DFT results

Crystal & Symmetry & Functional & Result \\
\hline
NaLi$_2$H$_3$ & Immm & r2SCAN meta-GGA & atomic volume 10 Å³ per atom \\
HfMnB$_4$ & Cmmm & DFT (PBE) & volumetric mass density 8.75 g cm⁻³; decomposition energy (negative if stable) 8 meV atom⁻¹; cohesion energy 6.57 eV per atom; DOS at the Fermi level 0.29 per eV per atom \\
PtRhSe2I2 & P2/m & r2SCAN+rVV10 & net magnetic moment μ 0.0 μ_B/atom \\
Hg$_2$P$_2$O$_7$·2H$_2$O & P$\bar{1}$ & a fit to the RPA's screening (on r2SCAN's bands) & screening parameter μ 1.38 Å⁻¹ \\